Simulation summary

| formula | symmetry | theory | θ_D from elastic constants [K] |
|---|---|---|---|
| TaMo4N5 | Amm2, orthorhombic | DFT-PBEsol | 658.2 |
| CsRbH2Cl4 | I422, tetragonal | PBEsol+D3(BJ) | 180.4 |
| IrNiCu2 | P4mm, tetragonal | DFT-PBEsol | 380.1 |
| Ca4PdPtAu2P4 | Imm2 | DFT-HSE06 | 295.6 |
| Cd5HgSSe5 | R3, rhombohedral | DFT-PBEsol | 176.6 |
| IrCu | I41/amd, tetragonal | DFT-PBEsol | 340.9 |
| Hg2Cu3 | C2/m, monoclinic | DFT-PBEsol | 198.2 |
| D022 TaPt3 | I4/mmm | DFT-PBEsol | 330.1 |